{"compound": "tetragonal Co2 Fe2 Ni1 Pt1", "space_group": "No. 99", "method": "EAM (force field)", "remark": "without LO-TO splitting", "highest-frequency Γ mode without LO–TO splitting [cm⁻¹]": 293}
{"compound": "MoC", "space_group": "P63/mmc", "system": "on the lattice of MoN", "method": "LDA", "density of states within about 0.2 eV of the Fermi energy [states/eV per atom]": 0.356, "mean Fermi velocity ⟨v_F⟩ [10⁵ m/s]": 3.716}
{"compound": "orthorhombic As1 Au1 K2", "space_group": "No. 63", "method": "PBE", "electron band mass [mₑ]": 0.28}
{"compound": "rhombohedral Al1 O3 Ti1", "space_group": "No. 161", "method": "PET-OMat-S (machine-learned potential)", "elastic stiffness c44 [GPa]": 84.32, "ν_H": 0.301, "longitudinal sound speed in the polycrystalline material [km s⁻¹]": 8.600, "transverse elastic wave velocity in the polycrystal [km s⁻¹]": 4.587, "θ_D^el [K]": 714.1}
{"compound": "orthorhombic ordered InTe₀.₅S₀.₅", "space_group": "No. 69", "method": "r²SCAN", "E_f [eV per atom]": -0.45}
{"compound": "MnPtNiGe", "space_group": "F-43m", "method": "PBEsol", "density of states within about 0.2 eV of the Fermi energy [states/eV per atom]": 0.614, "mean Fermi velocity ⟨v_F⟩ [10⁵ m/s]": 4.561, "spin polarisation near the Fermi level [%]": -20.59, "highest spin magnetic moment among all atomic sites [μB]": 3.531}
{"compound": "trigonal Se", "space_group": "No. 152", "system": "-1% uniaxial deformation along [0001]", "method": "PBE+D3(BJ)", "lowest zone-centre optic mode frequency (negative when imaginary) [cm⁻¹]": 128.2}
{"compound": "InAlN2", "space_group": "P3m1", "system": "-2% biaxial strain in the (0001) plane", "method": "PBE", "ε_⊥ (normal to the (0001) plane) [%]": 1.238}